Simulation summary

Q: What does r²SCAN give for US2O9 (space group P-1, #2)?
A: The field gradient Vzz (U) is 91.2 ×10²¹ V/m² and the field gradient's asymmetry (U) is 0.11.

Q: What does r2SCAN+U give for CrTlLi2F8 (space group Cmmm, #65)?
A: The energy above hull is 31 meV/atom, the density is 4.99 g/cm³ and the formation energy with spin-orbit coupling is -2.732 eV/atom.

Q: What does r²SCAN give for Sc2RhIn8 (space group P4/mmm)?
A: The reflectance (450 nm) is 59 %, the reflectance (550 nm) is 64 %, the reflectance (633 nm) is 64 % and the reflectance (650 nm) is 64 %.

Q: What does r²SCAN give for PuAgLiO4 (space group Imma, #74)?
A: The distance to the next valence band of its spin is 0.08 eV.